Computed values

monoclinic SnF4 in C2/c, no. 15 / TASK / calculated min. direct gap: 4.602 eV
orthorhombic PbZn3SSe3 in Pmm2, no. 25, under uniaxial strain of +1% in the [010] direction / MN12-SX / calculated min. direct gap: 2.133 eV
Sc2S3 in Fddd, +1.6% uniaxial strain along [001] / LC-ωPBE / calculated min. direct gap: 6.751 eV; vs expt.: unstrained Sc2S3 (Fddd): band gap = 2.8 eV
rhombohedral BaMg2As2O8 in R-3, no. 148 / DFT-HSE06 / calculated min. direct gap: 5.768 eV
FeSbTe in P21/c / TASK / calculated min. direct gap: 0.653 eV
CO2-III in Cmce / HSE06+D3 / calculated min. direct gap: 8.762 eV / harmonic mean of the directional hole effective masses: 2.992 mₑ
rhombohedral Tl3WO3F3 in R3, no. 146, under an applied pressure of 8 GPa / DFT-HSE06 / calculated min. direct gap: 3.995 eV / harmonic mean of the directional hole effective masses: 1.636 mₑ
In3Ga5As8 in R3m, R3m order with 38% unlike pairs / DFT-HSE06 / calculated min. direct gap: 0.616 eV